Crystal, Symmetry, System, Method, Remark, Result
Pb₂MgSeTe₂, I4mm, -, PET-OMat-S (machine-learned potential), -, mean atomic volume 30.9 A^3/atom
(1 1 0) CoNiSi₄ surface, I4₁/amd, 7.6 Å thick film, DFT-LDA, -, surface formation energy 1.91 J m-2
In₆Te₅S, -, 2D sheet, RPBE, doubtful, ionization potential 5.46 eV
AlGa₃B₄N₄As₄, P6̄m2, -, PBE+D3(BJ), -, mean atomic volume 15.6 A^3/atom
WMo₃Se₆Te₂, P3m1, "bromine on the tellurium site (site 1 of 2), sublattice concentration 1/6", MACE-MPA-0+D3(BJ) (machine-learned potential), -, substitution energy E_sub -0.15 eV
FeNiB2, Pmn21, "(010) surface, 15.3 Å film", r²SCAN, doubtful: it includes the strain energy of another functional's geometry, surface formation energy 2.63 J m-2
(0 0 1) Mg₃Ru₂ surface, P4₁32, 3.5 Å thick film, GGA-PBE, -, work function Φ 3.85 eV
SnGe3, P-3m1, "(10-10) surface, 3.6 Å film, hydrogen-capped", DFT-LDA, -, "calculated direct gap E_g,dir 1.160 eV"
HfTi₂NbN₄, P3m1, "neutral hafnium vacancy, 32-atom simulation cell", GGA-PBEsol, -, density of states N(E) averaged over approximately E_F ± 0.4 eV 0.305 states/eV per atom
BaCuP, P6₃/mmc, -, GGA-PBE, -, density of states N(E) averaged over approximately E_F ± 0.2 eV 0.189 states/eV per atom
SnGe₂SiO₈, Imm2, "neutral germanium vacancy (site 2 of 2), 36-atom simulation cell", r²SCAN, -, average outward displacement of the defect's nearest neighbors 0.106 Å; largest displacement magnitude among host-lattice atoms 0.344 Å
2H delafossite copper indium oxide, -, -, GGA-PBEsol, -, formation energy from the elements -1.19 eV per atom